Simulation summary

formula  symmetry  system  method  remark  formation energy per atom [eV per atom]
ordered InP$_{0.5}$As$_{0.5}$  #156  ordered, space group P3m1, 33% unlike pairs  GGA-PBE  doubtful: it includes the strain energy of another functional's geometry  -0.21
ScYN2  C2/m  -  GGA-PBE  doubtful: it includes the strain energy of another functional's geometry  -1.77
ordered Co$_{2}$Hf$_{0.5}$Zr$_{0.5}$Si$_{2}$  #65  -  revTPSS  doubtful: it includes the strain energy of another functional's geometry  -0.87
CaSnF$_{4}$  #129  -  PBE+D3(BJ)  -  -3.07